DFT results

crystal & symmetry & case & functional & result \\
\hline
ZrTiS4 & C2/m & - & r2SCAN+rVV10 & shear modulus 27.6 GPa; Young's modulus 67.1 GPa; Poisson ratio 0.22; density 3.51 g/cm³; hydrostatic bulk modulus 30.8 GPa; universal anisotropy index 4.7 \\
rhombohedral As₁₀Te₃ & #166 & - & r2SCAN+rVV10 & interband ε2 (0.5 eV) 39; interband ε2 (0.75 eV) 41; interband ε2 (1 eV) 43; interband ε2 (1.25 eV) 48; interband ε2 (1.5 eV) 39; interband ε2 (2 eV) 41 \\
orthorhombic ordered Ba₀.₇₅Ca₀.₂₅Te & #65 & - & r2SCAN+rVV10 shifted to the HSE06 gap & refractive index at 589 nm (along a) 2.59; refractive index at 589 nm (along b) 2.58; refractive index at 589 nm (along c) 2.58 \\
orthorhombic Cs₃Ag₂O₄ & #63 & - & r2SCAN meta-GGA & volume 23 Å³/atom \\
triclinic CoTi₃Sn₂(PO₄)₆ & #1 & 119Sn Mössbauer spectrum & r2SCAN meta-GGA & mean isomer shift against CaSnO3 or SnO2 3.72 mm/s \\
monoclinic NiSc₂NpO₈ & #12 & - & r2SCAN+U & mean Bader basin volume (Ni) 8.4 Å³; mean Bader basin volume (Sc) 8.6 Å³; mean Bader basin volume (Np) 13.1 Å³; mean Bader basin volume (O) 13.3 Å³ \\
monoclinic Hf₂CoSi₂ & #12 & - & r2SCAN meta-GGA & states at Fermi level with spin-orbit coupling 0.34 per eV per atom; cohesive energy with spin-orbit coupling 6.04 eV/atom \\
cubic Sr₂ScRhO₆ & #225 & - & HSE06 hybrid DFT & calculated band gap 0.1 eV \\
monoclinic MgZr₃P₄ & #13 & - & r2SCAN meta-GGA & wavelength (dip in reflectance) 440 nm; reflectance (dip in reflectance) 34 % \\
tetragonal LiNbWO₆ & #113 & - & r2SCAN meta-GGA & field gradient Vzz (Li) -0.173 ×10²¹ V/m²; field gradient's asymmetry (Li) 0.40; quadrupole coupling size (Li) 0.167 MHz; highest NQR line (Li) 0.086 MHz; field gradient Vzz (Nb) -3.06 ×10²¹ V/m²; field gradient's asymmetry (Nb) 0.65 \\
tetragonal Yb₄As₂O & #139 & - & r2SCAN meta-GGA & bulk over shear modulus 1.50; longitudinal sound speed 3.76 km/s; transverse sound speed 2.23 km/s; mean sound speed 2.47 km/s; Debye temperature 263 K; minimum lattice thermal conductivity 0.58 W/(m K) \\
orthorhombic Y₅AuSb₂ & #62 & - & r2SCAN+rVV10 & formation energy -1.0 eV/atom \\
YZrRh & Pnma & - & r2SCAN meta-GGA & formation energy -0.7 eV/atom \\
trigonal KMnNpCl₆ & #163 & - & r2SCAN+U & energy above hull 44 meV/atom; density 3.24 g/cm³ \\
monoclinic Na₃Ca₂PaS₆ & #12 & - & HSE06 hybrid DFT & calculated least direct gap 3.50 eV; calculated band gap with spin-orbit coupling 3.38 eV; calculated least direct gap with spin-orbit coupling 3.40 eV \\
monoclinic K₂ScCrS₄ & #10 & - & r2SCAN meta-GGA & mean Bader basin volume (K) 20.0 Å³; mean Bader basin volume (Sc) 10.1 Å³; mean Bader basin volume (Cr) 10.4 Å³; mean Bader basin volume (S) 28.3 Å³ \\